First-principles data

| Compound | System | Theory | Remark | Result |
|---|---|---|---|---|
| In2O3 in the amorphous state | In atom (bonded to 5 O; 3.94 Å from the defect) at interstitial H (charge +1; as a hydroxyl; nearest metals In at 2.6 Å, In at 2.7 Å, In at 2.8 Å, In at 2.9 Å and In at 2.9 Å) | r2SCAN | such values missed their lab check, which had only other elements; a learned potential made the glass | ¹¹⁵In C_Q 154 MHz; electric field gradient asymmetry parameter 0.74 |
| indium zinc oxide (amorphous, 5 In per 1 Zn) | In atom (bonded to 6 O; 3.73 Å from the defect) at an O vacancy holding two H (charge 0; as two H on metals; the missing O was bonded to 3 In; nearest metals In at 1.8 Å, In at 2.2 Å, In at 2.3 Å, In at 3.1 Å and In at 3.3 Å) | LAK on r2SCAN geometries | such values missed their lab check, which had only other elements; a learned potential made the glass; includes a lasting rearrangement of the glass | ¹¹⁵In C_Q -104 MHz |
| amorphous In-Ga oxide (In:Ga = 3:1) | In atom (bonded to 6 O; 3.90 Å from the defect) at interstitial H (charge -1; as a hydroxyl; nearest metals In at 2.6 Å, In at 2.6 Å, In at 2.9 Å, In at 3.2 Å and In at 3.5 Å) | HSE06 on r2SCAN geometries | such values missed their lab check, which had only other elements; a learned potential made the glass; metals trap two of the electrons, and in HSE06 such forms are almost never as stable as charge +1 | ¹¹⁵In C_Q 230 MHz |
| In-Ga-Zn oxide (amorphous, 3:1:2 metal atomic ratio) | In atom (bonded to 6 O; 3.89 Å from the defect) at an O vacancy holding one H (charge +1; as H on metal; the missing O was bonded to 1 In and 2 Zn; nearest metals Zn at 1.9 Å, Zn at 2.0 Å, In at 2.1 Å, In at 3.3 Å and Ga at 3.4 Å) | HSE06 on r2SCAN geometries | such values missed their lab check, which had only other elements; a learned potential made the glass | ¹¹⁵In C_Q -112 MHz |
| In-Ga-Zn oxide (amorphous, 5:1:3 metal atomic ratio) | In atom (bonded to 5 O; to 6 O without the defect; 3.12 Å from the defect) at interstitial H (charge -1; as a hydroxyl; nearest metals In at 2.5 Å, In at 2.6 Å, In at 2.6 Å, Ga at 2.7 Å and Zn at 3.0 Å) | r2SCAN | such values missed their lab check, which had only other elements; a learned potential made the glass; it may ionize in a larger cell; metals trap two of the electrons, and in HSE06 such forms are almost never as stable as charge +1; the sign means little, as η is near 1 | ¹¹⁵In C_Q -196 MHz; electric field gradient asymmetry parameter 0.91 |
| amorphous In-Ga-Zn oxide (In:Ga:Zn = 3:2:1) | In atom (bonded to 5 O; to 6 O without the defect; 2.81 Å from the defect) at an O vacancy holding two H (charge 0; as two H on metals; the missing O was bonded to 2 In, 1 Ga and 1 Zn; nearest metals Zn at 1.7 Å, Ga at 2.0 Å, In at 2.8 Å, In at 2.8 Å and In at 3.2 Å) | LAK on r2SCAN geometries | such values missed their lab check, which had only other elements; a learned potential made the glass; includes a lasting rearrangement of the glass | ¹¹⁵In C_Q 256 MHz |
| indium zinc oxide (amorphous, 1 In per 1 Zn) | In atom (with a share of the trapped electrons; neighbours O at 2.08, 2.14, 2.31 and 2.39 Å; nearest metal Zn at 2.51 Å; 3.5 Å from the defect) at interstitial H (charge -1; as a hydroxyl; nearest metals Zn at 2.5 Å, In at 2.6 Å, In at 2.8 Å, Zn at 2.8 Å and In at 3.5 Å) | LAK on r2SCAN geometries | such values missed their lab check, which had only other elements; a learned potential made the glass; it may ionize in a larger cell; metals trap two of the electrons, and in HSE06 such forms are almost never as stable as charge +1; includes a lasting rearrangement of the glass | ¹¹⁵In C_Q -395 MHz; electric field gradient asymmetry parameter 0.24 |
| In-Ga-Zn oxide (amorphous, 3:1:1 metal atomic ratio) | In atom (bonded to 5 O; to 6 O without the defect; 3.01 Å from the defect) at an O vacancy with one H 3.9 Å away (charge +1; as H on metal; the missing O was bonded to 1 In and 3 Zn; the metals nearest to the vacant site are Zn at 2.0 Å, Zn at 2.1 Å, Zn at 2.4 Å, In at 2.5 Å and In at 3.0 Å) | HSE06 on r2SCAN geometries | such values missed their lab check, which had only other elements; a learned potential made the glass; the sign means little, as η is near 1 | ¹¹⁵In C_Q -247 MHz |
| amorphous In-Zn oxide (In:Zn = 1:2) | In atom (bonded to 5 O at 2.07 to 2.20 Å), defect-free, quenched sample 4 | r2SCAN with semicore states | such values missed their lab check, which had only other elements; a learned potential made the glass | ¹¹⁵In C_Q -244 MHz |
| In-Ga-Zn oxide (amorphous, 1:4:1 metal atomic ratio) | In atom (bonded to 5 O; 3.87 Å from the defect) at interstitial H (charge +1; as a hydroxyl; nearest metals Ga at 2.4 Å, Zn at 2.5 Å, Ga at 3.1 Å, Ga at 3.2 Å and Ga at 3.3 Å) | r2SCAN | such values missed their lab check, which had only other elements; a learned potential made the glass; includes a lasting rearrangement of the glass | ¹¹⁵In C_Q 252 MHz; electric field gradient asymmetry parameter 0.36 |
| non-crystalline InGaZnO4 formed by cooling at 3 kelvin per picosecond | In atom (bonded to 6 O; 3.44 Å from the defect) at an O vacancy with one H 2.3 Å away (charge -1; as H on metal; the missing O was bonded to 2 In and 1 Ga; the metals nearest to the vacant site are Ga at 1.4 Å, In at 1.8 Å, In at 2.2 Å, Ga at 3.3 Å and Zn at 3.5 Å) | r2SCAN | such values missed their lab check, which had only other elements; a learned potential made the glass; metals trap two of the electrons, and in HSE06 such forms are almost never as stable as charge +1 | ¹¹⁵In C_Q 133 MHz; electric field gradient asymmetry parameter 0.61 |
| In-Ga-Zn oxide (amorphous, 1:1:4 metal atomic ratio) | In atom (bonded to 5 O; 3.66 Å from the defect) at an O vacancy with one H 2.9 Å away (charge -1; as H on metal; the missing O was bonded to 4 Zn; the metals nearest to the vacant site are Zn at 1.1 Å, Zn at 1.6 Å, Zn at 2.2 Å, Zn at 3.2 Å and Zn at 3.3 Å) | HSE06 on r2SCAN geometries | such values missed their lab check, which had only other elements; a learned potential made the glass; metals trap two of the electrons, and in HSE06 such forms are almost never as stable as charge +1; includes a lasting rearrangement of the glass | ¹¹⁵In C_Q -255 MHz |
| In-Ga-Zn oxide (amorphous, 2:1:2 metal atomic ratio) | In atom (bonded to 6 O; to 5 O without the defect; 2.81 Å from the defect) at an O vacancy holding two H (charge +2; as one H on metal and a hydroxyl; the missing O was bonded to 2 In and 1 Zn; nearest metals In at 1.8 Å, Zn at 2.5 Å, Zn at 2.7 Å, In at 2.8 Å and Zn at 3.2 Å) | LAK on r2SCAN geometries | such values missed their lab check, which had only other elements; a learned potential made the glass; the structure isn't a minimum in HSE06; includes a lasting rearrangement of the glass | ¹¹⁵In C_Q 316 MHz |
| indium gallium oxide (amorphous, 2 In per 1 Ga) | In atom (with a share of the trapped electrons; neighbours O at 2.18, 2.18, 2.18 and 2.21 Å; nearest metal In at 2.82 Å; 1.88 Å from the defect) at an O vacancy with one H 2.6 Å away (charge -1; as H on metal; the missing O was bonded to 2 In and 1 Ga; the metals nearest to the vacant site are In at 1.4 Å, In at 1.9 Å, Ga at 2.2 Å, In at 3.4 Å and In at 3.4 Å) | HSE06 on r2SCAN geometries | such values missed their lab check, which had only other elements; a learned potential made the glass; metals trap two of the electrons, and in HSE06 such forms are almost never as stable as charge +1 | ¹¹⁵In C_Q 294 MHz; electric field gradient asymmetry parameter 0.73 |
| In-Ga-Zn oxide (amorphous, 2:3:1 metal atomic ratio) | In atom (bonded to 5 O; 3.77 Å from the defect) (the lower in coupling of 2 such) at interstitial H (charge -1; as H on metal; nearest metals Ga at 1.6 Å, In at 2.0 Å, Zn at 3.0 Å, Ga at 3.1 Å and In at 3.5 Å) | HSE06 on r2SCAN geometries | such values missed their lab check, which had only other elements; a learned potential made the glass; usually not the lowest form at this charge; includes a lasting rearrangement of the glass | ¹¹⁵In C_Q -168 MHz |
| indium zinc oxide (amorphous, 2 In per 1 Zn) | In atom (bonded to 5 O at 2.02 to 2.47 Å), defect-free, quenched sample 5 | r2SCAN with semicore states | such values missed their lab check, which had only other elements; a learned potential made the glass | ¹¹⁵In C_Q -467 MHz |